Computed values

According to r2SCAN+rVV10, monoclinic Hf0.25Zr0.75O2, space group P21/c, doped with gadolinium (12.5% of cation sites) and containing 3.12% compensating oxygen vacancies (σ = 0, single SQS configuration, Zr21Hf7Gd4O62) has an effective coordination number of O of 3.4 and a mean bond length of O of 2.146 Å.
At the r2SCAN+rVV10 level, Gd+Nb co-substituted HfO2 with the tetragonal P42/nmc structure (cation-site fractions: 3.12% Gd, 3.12% Nb) (σ = 0, single SQS configuration, Hf30GdNbO64) shows an effective coordination number of O of 3.2 and a mean bond length of O of 2.133 Å.
According to r2SCAN+rVV10, wurtzite Al0.75Sc0.25N with oxygen substituted on 6.25% of anion sites and a compensating cation-vacancy concentration of 2.08% of cation sites ((0001) film, +1% epitaxial strain, one Al35Sc12N45O3 SQS supercell) has an effective coordination number of O of 2.7 and a mean bond length of O of 1.877 Å.
According to r2SCAN+rVV10, monoclinic Hf0.5Zr0.5O2, space group P21/c, doped with erbium (18.8% of cation sites) and containing 4.69% compensating oxygen vacancies (σ = 0, single SQS configuration, Hf13Zr13Er6O61) has an effective coordination number of O of 3.4 and a mean bond length of O of 2.143 Å.